Simulation summary

Compound & Symmetry & Case & Functional & Computed band gap [eV] \\
\hline
Mg$_5$ZnTe$_6$ & P-31m & - & hybrid DFT (HSE06) & 0.52 \\
Cs$_2$RbPF$_6$ & Fm-3m & - & hybrid DFT (HSE06) & 5.15 \\
Ba2HFI2 & P-4m2, tetragonal & +0.8% [110] uniaxial strain & DD-r²SCANH & 5.63 \\
MgY$_2$Te$_4$ & R-3m & keeping the MgBi$_2$Te$_4$ lattice & DFT (LDA) & 1.07 \\
FrRb$_2$TaO$_4$ & I-42m & biaxially strained by +2% in the (001) plane & hybrid DFT (HSE06) & 4.76 \\
Al3NPAs & P3m1 & at 8 GPa & hybrid DFT (HSE06) & 0.24 \\
BaSrInAsO$_6$ & F-43m & - & GW (G0W0@r²SCAN) & 2.18 \\
Rb$_2$SeI$_4$ & I4/mmm & - & hybrid DFT (HSE06) & 2.53 \\